r2SCAN run on B3 N6 Na1 Sr4 [Im3̄m, No. 229] finished: effective LO phonon energy ħω_LO = 48 meV
r2SCAN run on Au2 Ca1 O16 S4 [C2/m, No. 12], calculated at 600 K finished: upper cut-off frequency enclosing 50% of the integrated spectral thermal conductivity κ(ω) = 51 cm⁻¹, upper cut-off frequency enclosing 90% of the integrated spectral thermal conductivity κ(ω) = 558 cm⁻¹
r2SCAN run on Ca1 Mg2 Mn1 Se4 [I4/mmm, No. 139] finished: averaged Ca self-IFC = 106 N/m, averaged Mg self-IFC = 46 N/m, averaged Mn self-IFC = 56 N/m, averaged Se self-IFC = 87 N/m
r2SCAN run on Ca4(CN2)N2 [Pnma] finished: V/N = 15.6 Å³/atom